Calculated properties

Calculations on hexagonal SrCuGe (space group P6̄m2) with DFT-r2SCAN yield a transparency bandwidth above the lowest plasmon energy of 0.00 eV, a width of the hyperbolic energy window of 0.38 eV, a chroma in the L*a*b* color space of 12, a lightness index L* of 85, a CIELAB red–green component of -6 and a b* value of 11.
Calculations on cubic Sr₂CrMoO₆ (space group Fm3̄m) with DFT-r2SCAN yield a transparency bandwidth above the lowest plasmon energy of 1.15 eV, a width of the hyperbolic energy window of 0.00 eV, a chroma in the L*a*b* color space of 24, a lightness index L* of 59, a CIELAB red–green component of -23 and a b* value of 6.
With r2SCAN+rVV10, we obtain for orthorhombic LuSe₃ (space group Cmcm) a transparency bandwidth above the lowest plasmon energy of 0.00 eV, a width of the hyperbolic energy window of 0.33 eV, a chroma in the L*a*b* color space of 15, a lightness index L* of 52, a CIELAB red–green component of 14 and a b* value of 4.
Calculations on orthorhombic TlB₂N₂ (space group Pmc2₁) with r2SCAN+rVV10 yield a transparency bandwidth above the lowest plasmon energy of 0.00 eV, a width of the hyperbolic energy window of 1.35 eV, a chroma in the L*a*b* color space of 19, a lightness index L* of 81, a CIELAB red–green component of -6 and a b* value of 19.
Calculations on rhombohedral Y₃Se₂I₂ (space group R3̄m) with r2SCAN+rVV10 yield a transparency bandwidth above the lowest plasmon energy of 1.25 eV, a width of the hyperbolic energy window of 0.62 eV, a chroma in the L*a*b* color space of 72, a lightness index L* of 77, a CIELAB red–green component of 4 and a b* value of 72.
With DFT-r2SCAN, we obtain for orthorhombic SrWO₂N (space group Pmma) a transparency bandwidth above the lowest plasmon energy of 1.50 eV, a width of the hyperbolic energy window of 0.48 eV, a chroma in the L*a*b* color space of 34, a lightness index L* of 64, a CIELAB red–green component of 20 and a b* value of 28.
With r2SCAN+rVV10, we obtain for covellite CuS (space group P63/mmc) a transparency bandwidth above the lowest plasmon energy of 0.55 eV, a width of the hyperbolic energy window of 0.97 eV, a chroma in the L*a*b* color space of 18, a lightness index L* of 50, a CIELAB red–green component of -5 and a b* value of -17.
Calculations on hexagonal CaCuSi (space group P6₃/mmc) with r2SCAN+rVV10 yield a transparency bandwidth above the lowest plasmon energy of 0.00 eV, a width of the hyperbolic energy window of 0.19 eV, a chroma in the L*a*b* color space of 5, a lightness index L* of 85, a CIELAB red–green component of -5 and a b* value of 2.
With r2SCAN+rVV10, we obtain for trigonal GaSi₂N₂ (space group P3̄m1) a transparency bandwidth above the lowest plasmon energy of 0.00 eV, a width of the hyperbolic energy window of 2.20 eV, a chroma in the L*a*b* color space of 10, a lightness index L* of 86, a CIELAB red–green component of -3 and a b* value of 10.
Calculations on rhombohedral Mg₂Pt₂SnSb (space group R3m) with DFT-r2SCAN yield a transparency bandwidth above the lowest plasmon energy of 0.00 eV, a width of the hyperbolic energy window of 0.00 eV, a chroma in the L*a*b* color space of 55, a lightness index L* of 82, a CIELAB red–green component of 5 and a b* value of 55.
With DFT-r2SCAN, we obtain for YHfN2 (space group R-3m) a transparency bandwidth above the lowest plasmon energy of 0.54 eV, a width of the hyperbolic energy window of 0.00 eV, a chroma in the L*a*b* color space of 95, a lightness index L* of 86, a CIELAB red–green component of -4 and a b* value of 95.
With DFT-r2SCAN, we obtain for cubic MgPdPb (space group F4̄3m) a transparency bandwidth above the lowest plasmon energy of 0.00 eV, a width of the hyperbolic energy window of 0.00 eV, a chroma in the L*a*b* color space of 42, a lightness index L* of 84, a CIELAB red–green component of 10 and a b* value of 40.
With DFT-r2SCAN, we obtain for PtAu2Al6 (space group I4/mmm) a transparency bandwidth above the lowest plasmon energy of 0.00 eV, a width of the hyperbolic energy window of 0.00 eV, a chroma in the L*a*b* color space of 63, a lightness index L* of 88, a CIELAB red–green component of -3 and a b* value of 63.
Calculations on rhombohedral Ba₃Mg₂Au₂Te₂ (space group R3̄m) with r2SCAN+rVV10 yield a transparency bandwidth above the lowest plasmon energy of 0.00 eV, a width of the hyperbolic energy window of 0.21 eV, a chroma in the L*a*b* color space of 14, a lightness index L* of 70, a CIELAB red–green component of -14 and a b* value of 3.
With DFT-r2SCAN, we obtain for trigonal BaCaCu₂Si₂ (space group P3̄m1) a transparency bandwidth above the lowest plasmon energy of 0.00 eV, a width of the hyperbolic energy window of 0.06 eV, a chroma in the L*a*b* color space of 8, a lightness index L* of 80, a CIELAB red–green component of -2 and a b* value of 8.
With r2SCAN+rVV10, we obtain for tetragonal KBaBi₂O₆ (space group I4̄2m) a transparency bandwidth above the lowest plasmon energy of 0.40 eV, a width of the hyperbolic energy window of 0.00 eV, a chroma in the L*a*b* color space of 9, a lightness index L* of 38, a CIELAB red–green component of -7 and a b* value of -6.
Calculations on cubic Cu₄Be₃Al (space group Im3̄m) with DFT-r2SCAN yield a transparency bandwidth above the lowest plasmon energy of 0.07 eV, a width of the hyperbolic energy window of 0.00 eV, a chroma in the L*a*b* color space of 73, a lightness index L* of 93, a CIELAB red–green component of -10 and a b* value of 72.
Calculations on rhombohedral Cs₄BrF₂ (space group R3̄m) with r2SCAN+rVV10 yield a transparency bandwidth above the lowest plasmon energy of 5.58 eV, a width of the hyperbolic energy window of 0.72 eV, a chroma in the L*a*b* color space of 25, a lightness index L* of 34, a CIELAB red–green component of -1 and a b* value of 25.
With DFT-r2SCAN, we obtain for tetragonal Na₂Sr₂Hg (space group P4/nmm) a transparency bandwidth above the lowest plasmon energy of 0.00 eV, a width of the hyperbolic energy window of 0.00 eV, a chroma in the L*a*b* color space of 14, a lightness index L* of 90, a CIELAB red–green component of -5 and a b* value of 13.
Calculations on trigonal Al₅Zr₁₉N₂₄ (space group P3m1) with DFT-r2SCAN yield a transparency bandwidth above the lowest plasmon energy of 0.02 eV, a width of the hyperbolic energy window of 0.00 eV, a chroma in the L*a*b* color space of 23, a lightness index L* of 95, a CIELAB red–green component of -6 and a b* value of 22.
Calculations on Ag6ClF2 (space group P-3m1) with r2SCAN+rVV10 yield a transparency bandwidth above the lowest plasmon energy of 0.25 eV, a width of the hyperbolic energy window of 0.74 eV, a chroma in the L*a*b* color space of 33, a lightness index L* of 50, a CIELAB red–green component of 33 and a b* value of -3.
Calculations on orthorhombic Cu₃Se₂S (space group Cmcm) with r2SCAN+rVV10 yield a transparency bandwidth above the lowest plasmon energy of 0.00 eV, a width of the hyperbolic energy window of 0.39 eV, a chroma in the L*a*b* color space of 10, a lightness index L* of 62, a CIELAB red–green component of -9 and a b* value of 6.
Calculations on CuBe (space group Pm-3m) with DFT-r2SCAN yield a transparency bandwidth above the lowest plasmon energy of 0.00 eV, a width of the hyperbolic energy window of 0.00 eV, a chroma in the L*a*b* color space of 10, a lightness index L* of 98, a CIELAB red–green component of -4 and a b* value of 9.
Calculations on hexagonal Cu₃S₂ (space group P6₃/mmc) with DFT-r2SCAN yield a transparency bandwidth above the lowest plasmon energy of 0.26 eV, a width of the hyperbolic energy window of 0.37 eV, a chroma in the L*a*b* color space of 7, a lightness index L* of 51, a CIELAB red–green component of -7 and a b* value of 0.00.
With r2SCAN+rVV10, we obtain for rhombohedral Na₂CN (space group R3m) a transparency bandwidth above the lowest plasmon energy of 5.77 eV, a width of the hyperbolic energy window of 0.54 eV, a chroma in the L*a*b* color space of 20, a lightness index L* of 68, a CIELAB red–green component of -3 and a b* value of 19.
Calculations on monoclinic ReOBr₂ (space group C2/m) with DFT-r2SCAN yield a transparency bandwidth above the lowest plasmon energy of 0.00 eV, a width of the hyperbolic energy window of 1.92 eV, a chroma in the L*a*b* color space of 3, a lightness index L* of 74, a CIELAB red–green component of -2 and a b* value of 1.
With DFT-r2SCAN, we obtain for tetragonal SrCaCu₂O₄ (space group P4/mmm) a transparency bandwidth above the lowest plasmon energy of 0.00 eV, a width of the hyperbolic energy window of 1.64 eV, a chroma in the L*a*b* color space of 22, a lightness index L* of 53, a CIELAB red–green component of 21 and a b* value of 8.
Calculations on tetragonal SrHgCl (space group P4/nmm) with r2SCAN+rVV10 yield a transparency bandwidth above the lowest plasmon energy of 0.00 eV, a width of the hyperbolic energy window of 0.72 eV, a chroma in the L*a*b* color space of 8, a lightness index L* of 75, a CIELAB red–green component of -7 and a b* value of 3.
With r2SCAN+rVV10, we obtain for Li3TlCl2 (space group P-3m1) a transparency bandwidth above the lowest plasmon energy of 0.85 eV, a width of the hyperbolic energy window of 1.56 eV, a chroma in the L*a*b* color space of 5, a lightness index L* of 78, a CIELAB red–green component of -5 and a b* value of -2.
Calculations on rhombohedral YZrN₂ (space group R3̄m) with DFT-r2SCAN yield a transparency bandwidth above the lowest plasmon energy of 0.43 eV, a width of the hyperbolic energy window of 0.00 eV, a lightness index L* of 76, a b* value of 70, a smallest eigenvalue of the plasma frequency tensor of 6.05 eV and an integrated solar absorptance A_sol of an optically flat surface of 31 %.
Calculations on hexagonal BaTaS₃ (space group P6₃/mmc) with DFT-r2SCAN yield a transparency bandwidth above the lowest plasmon energy of 0.81 eV, a width of the hyperbolic energy window of 0.43 eV, a chroma in the L*a*b* color space of 6, a lightness index L* of 61, a CIELAB red–green component of -5 and a b* value of -2.
Calculations on Li2IrF (space group P63/mmc) with DFT-r2SCAN yield a transparency bandwidth above the lowest plasmon energy of 0.00 eV, a width of the hyperbolic energy window of 1.24 eV, a chroma in the L*a*b* color space of 9, a lightness index L* of 71, a CIELAB red–green component of -6 and a b* value of -7.